{"compound": "Zr2Al3C4", "space_group": "P63/mmc", "method": "r2SCAN", "magnetization M [μB per atom]": 0.00}
{"compound": "orthorhombic Cr2Mo3O12", "method": "r2SCAN+U", "magnetization M [μB per atom]": 0.00}
{"compound": "W2B", "space_group": "I4/mcm", "method": "r2SCAN", "magnetization M [μB per atom]": 0.00}
{"compound": "Sn2Te3", "space_group": "R-3m", "method": "r2SCAN+rVV10", "magnetization M [μB per atom]": 0.00}
{"compound": "MgNi2Si2", "space_group": "Cmcm", "method": "r2SCAN", "magnetization M [μB per atom]": 0.00}
{"compound": "Ca2NiSi", "space_group": "R3m", "method": "r2SCAN", "magnetization M [μB per atom]": 0.00}
{"compound": "AgSbTe", "space_group": "C2/m", "method": "r2SCANh", "magnetization M [μB per atom]": 0.00}
{"compound": "FeZrNbO6", "space_group": "P42nm", "method": "r2SCAN+U", "magnetization M [μB per atom]": 0.00}
{"compound": "TiNbB3", "space_group": "Cmcm", "method": "r2SCAN", "magnetization M [μB per atom]": 0.00}
{"compound": "chalcopyrite GaAlAs2", "space_group": "I-42d", "method": "r2SCAN+rVV10", "magnetization M [μB per atom]": 0.00}
{"compound": "MnHf8Te6", "space_group": "Pmmn", "method": "r2SCAN", "remark": "the magnetic order is undecided", "magnetization M [μB per atom]": 0.00}
{"compound": "BaGdCuTe3", "space_group": "Cmcm", "method": "r2SCAN", "remark": "the magnetic order is undecided", "magnetization M [μB per atom]": 0.00}
{"compound": "Cu2ZnSiTeSe3", "space_group": "Cm", "method": "r2SCAN", "magnetization M [μB per atom]": 0.00}
{"compound": "Cd3Te2S", "space_group": "Imm2", "method": "r2SCAN+rVV10", "magnetization M [μB per atom]": 0.00}
{"compound": "K4Mg3H10", "space_group": "I4/mmm", "method": "r2SCAN", "magnetization M [μB per atom]": 0.00}
{"compound": "Pd3Si", "space_group": "Pm-3m", "method": "r2SCAN", "magnetization M [μB per atom]": 0.00}